Computed values

Calculations on a free-standing (001) film of 6 cation layers cut from tetragonal (P42/nmc) HfO2 (indexed on a 3.6 × 3.6 × 5.2 Å cell, with 1 × (3 O replaced by 2 N) on each face per 25 Å² cell) with HSE06 on r2SCAN+rVV10 geometries (remark: not checked against measurements; the film left that phase as it relaxed, and what it became depends on the search; the bare film is only metastable) yield a ΔE per 3 O → 2 N substitution (vs. bare film, NH3 in, H2O out, negative if favorable) of 4.665 eV.
With PBEsol on r2SCAN+rVV10 geometries, we obtain for a free-standing (111) film of 5 cation layers cut from cubic (Fm-3m) ZrO2 (with 2 × (O replaced by 2 F) on each face per 45 Å² cell) (remark: not checked against measurements; the film left that phase as it relaxed, and what it became depends on the search; the bare film was held to its symmetry) a substitution energy per O replaced with 2 F, relative to the clean slab, with HF as reactant and H2O as by-product (negative if exothermic) of -2.136 eV.